Crystal & Symmetry & System & Functional & Result \\
\hline
Hf$_{5}$Zr$_{3}$C$_{8}$ & P3m1, #156 & W$_{Zr}$ center (site 2 of 3), 1 in 9 & HSE & density of states N(E) averaged over approximately E$_{F}$ ± 0.4 eV 0.230 states/eV per atom \\
Fe$_{6}$BSi$_{2}$ & P31m, #157 & B$_{Si}$ (q = 0) center, 27-atom cell & r²SCAN & density of states N(E) averaged over approximately E$_{F}$ ± 0.4 eV 0.438 states/eV per atom; spin polarization P close to the Fermi level -54.54 %; M$_{tot}$ per cell 40.73 μB; highest spin moment of any atom 2.595 μB \\
MgIrP & P2$_{1}$/c, #14 & Pt$_{Ir}$ center, 25% Pt & r2SCAN+rVV10 & density of states N(E) averaged over approximately E$_{F}$ ± 0.4 eV 0.233 states/eV per atom \\
Cu$_{3}$AsSe$_{4}$ & P-43m, #215 & Sb$_{As}$ center, 1 in 8 & optB88-vdW & density of states N(E) averaged over approximately E$_{F}$ ± 0.4 eV 0.450 states/eV per atom \\
YMo$_{6}$Se$_{8}$ & R-3, #148 & - & GFN1-xTB (tight binding) & density of states N(E) averaged over approximately E$_{F}$ ± 0.4 eV 0.877 states/eV per atom \\
Hf$_{2}$TaS$_{5}$Te & P3m1, #156 & V$_{S}$ (q = 0) center (site 4 of 5), 36-atom cell & HSE06+D3(BJ) & density of states N(E) averaged over approximately E$_{F}$ ± 0.4 eV 0.324 states/eV per atom \\
V15Rh & Pm-3m & neutral V vacancy (site 3 of 4), 32-atom cell & HSE & density of states N(E) averaged over approximately E$_{F}$ ± 0.4 eV 0.994 states/eV per atom \\
VMo3Ge5Si3 & Pm & Al substituting for Ge (site 1 of 5), 1 in 10 & rev-vdW-DF2 & density of states N(E) averaged over approximately E$_{F}$ ± 0.4 eV 0.371 states/eV per atom \\
Ge$_{13}$C & I-4m2, #119 & V$_{Ge}$ (q = 0) center (site 6 of 7), 28-atom cell & GGA-PBEsol & density of states N(E) averaged over approximately E$_{F}$ ± 0.4 eV 0.234 states/eV per atom \\
Y$_{8}$SiSe$_{3}$S$_{4}$ & R-3m, #166 & V$_{S}$ (q = 0) center (site 2 of 2), 32-atom cell & DFT-LDA & density of states N(E) averaged over approximately E$_{F}$ ± 0.4 eV 0.413 states/eV per atom \\
Mo3S3Br & R-3 & neutral Mo vacancy, 28-atom cell & DFT-LDA & density of states N(E) averaged over approximately E$_{F}$ ± 0.4 eV 0.443 states/eV per atom \\
Ba$_{2}$InGa$_{3}$Ge$_{4}$ & P-4m2, #115 & Zn$_{In}$ center, 1 in 4 & HSE & density of states N(E) averaged over approximately E$_{F}$ ± 0.4 eV 0.266 states/eV per atom \\
Y$_{2}$CoNiB$_{2}$N$_{2}$ & P-4m2, #115 & - & HSE & density of states N(E) averaged over approximately E$_{F}$ ± 0.4 eV 0.259 states/eV per atom \\
CaPt$_{2}$In & P6$_{3}$/mmc, #194 & Cd$_{Ca}$ center, 1 in 8 & r²SCAN & density of states N(E) averaged over approximately E$_{F}$ ± 0.4 eV 0.375 states/eV per atom \\
Mg$_{3}$IrAu$_{2}$ & P4/mmm, #123 & Cd$_{Mg}$ center (next to 4 Au, 4 Ir and 6 Mg), 1 in 12 & optB88-vdW & density of states N(E) averaged over approximately E$_{F}$ ± 0.4 eV 0.305 states/eV per atom \\
rock-salt cadmium(II) oxide & - & Na$_{Cd}$ center, 12.5% Na & HSEsol & density of states N(E) averaged over approximately E$_{F}$ ± 0.4 eV 0.404 states/eV per atom \\
SrPd2Bi2 & P-1 & neutral Pd interstitial, 30-atom cell & GGA-PBEsol & density of states N(E) averaged over approximately E$_{F}$ ± 0.4 eV 0.460 states/eV per atom \\
Nb$_{4}$Sn$_{3}$ & I4/mmm, #139 & - & HSE & density of states N(E) averaged over approximately E$_{F}$ ± 0.4 eV 0.445 states/eV per atom \\
Ru$_{2}$B$_{3}$ & P6$_{3}$/mmc, #194 & Nb$_{Ru}$ center, 1 in 16 & GGA-PBEsol & density of states N(E) averaged over approximately E$_{F}$ ± 0.4 eV 0.234 states/eV per atom \\
Mn2Rh9Cu & P4/mmm & neutral Cu-on-Mn antisite, 48-atom cell & GGA-PBEsol & density of states N(E) averaged over approximately E$_{F}$ ± 0.4 eV 1.254 states/eV per atom; spin polarization P close to the Fermi level 24.32 %; M$_{tot}$ per cell 13.1 μB; highest spin moment of any atom 2.526 μB \\
UB$_{2}$C & R-3m, #166 & - & r2SCAN+SOC & density of states N(E) averaged over approximately E$_{F}$ ± 0.4 eV 0.573 states/eV per atom; highest spin moment of any atom 1.852 μB; maximum absolute site-resolved orbital moment m$_{orb}$ 1.334 μB \\
Co$_{2}$AuS$_{4}$ & I4$_{1}$/amd, #141 & Cu$_{Au}$ center, 1 in 4 & HSE & density of states N(E) averaged over approximately E$_{F}$ ± 0.4 eV 0.293 states/eV per atom \\
TiMnRuSn & F-43m, #216 & Zn$_{Mn}$ center, 1 in 8 & GGA-PBEsol & density of states N(E) averaged over approximately E$_{F}$ ± 0.4 eV 0.724 states/eV per atom; spin polarization P close to the Fermi level -39.00 %; M$_{tot}$ per cell 4.955 μB; highest spin moment of any atom 2.864 μB \\
Pd$_{3}$In$_{2}$As & Cmc2$_{1}$, #36 & - & optPBE-vdW & density of states N(E) averaged over approximately E$_{F}$ ± 0.4 eV 0.440 states/eV per atom \\